bare Ru(0001) versus amorphous Si3N4 with 4.3 NH2 and 4.3 NH per nm², initial uptake of tricarbonyl(2,3-dimethylbutadiene)ruthenium after the inhibitor acetic acid (100 Pa; a full layer wherever it stays), precursor at 10 Pa by transition-state theory on optB88-vdW//r²SCAN+rVV10 (no better than guessing on published processes) (remark: r2SCAN+rVV10 missed its lab check on sticking probabilities; first steps on ideal surfaces, not a film's selectivity; one patch of a glass that a learned potential made; the slab has a lower form; this approach missed its lab check on selectivity; uptake on Ru(0001) is rough; uptake on Si3N4 may be too low) → log10 uptake rate on Ru(0001) minus log10 uptake rate on Si$_{3}$N$_{4}$ at 150 °C -10.1, log10 uptake rate on Ru(0001) minus log10 uptake rate on Si$_{3}$N$_{4}$ at 250 °C -8.0, log10 uptake rate on Ru(0001) minus log10 uptake rate on Si$_{3}$N$_{4}$ at 350 °C -5.9